crystal; symmetry; theory; result
orthorhombic Ag3I2Cl; Imm2; r2SCAN+rVV10 with independent particles and HSE06's gap, at long wavelengths; "IPA birefringence Δn(0) in the static limit 0.041; static refractive index in the independent-particle approximation 2.09"
orthorhombic Na2FeInO4; Pmm2; r2SCAN; calculated band gap 1.61 eV
orthorhombic LiPtSb; Pnma; r2SCAN; net magnetization 0.00 μB/atom
tetragonal YNbO4; I41/a; HSE06; net magnetization 0.00 μB/atom
monoclinic ThSeS; P2_1/m; r2SCAN; volume per atom 33.6 Å3/atom
VO(PO4); P4/n; r2SCAN, of the electrons alone, at long wavelengths; "optical refractive index 2.063; double refraction 0.283"
tetragonal KRh2As2; I4/mmm; PBEsol; bulk resistivity at room temperature 24.4 uOhm cm
KLaSe2; R-3m; DD-r2SCANH with spin-orbit coupling; energy by which the lowest direct gap exceeds the band gap with the DD-r2SCANH functional 0.43 eV
hexagonal Zr3Nb2Ge3B; P6_3/mcm; a learned potential, quasi-harmonic to first order, on a structure that the potential relaxed and DFT didn't; "direction-averaged linear CTE at room temperature (MLIP) 6.9 ×10⁻⁶ K⁻¹; average coefficient of linear thermal expansion between 300 and 1000 K from a machine-learned interatomic potential 7.4 ×10⁻⁶ K⁻¹; mean Grüneisen constant at room temperature using a machine-learned force field 1.53; thermal pressure coefficient at room temperature from a machine-learning potential 3.43 MPa/K; α_a(300 K) from a machine-learned interatomic potential 6.5 ×10⁻⁶ K⁻¹; b-axis CTE at room temperature (ML potential) 6.5 ×10⁻⁶ K⁻¹"
monoclinic CuScSe2; C2/m; r2SCAN; volume per atom 20.8 Å3/atom
orthorhombic Cs2LiPS4; Fddd; r2SCAN; ion-clamped dielectric constant (r²SCAN) 3.17
monoclinic NaSH·H2O; Cc; r2SCAN; volume per atom 14.8 Å3/atom
CsKNb2O6; R3m; DD-r2SCANH with spin-orbit coupling; energy by which the lowest direct gap exceeds the band gap with the DD-r2SCANH functional 0.03 eV
ε-dititanium nitride; P4_2/mnm; PBEsol; ρ(300 K) for 8 nm × 8 nm wire 17.9 uOhm cm
orthorhombic RbSbSiO5; Pna2_1; HSE06; calculated band gap 4.94 eV
monoclinic La2O2(C4O4); C2/m; r2SCAN+rVV10; volume per atom 13.2 Å3/atom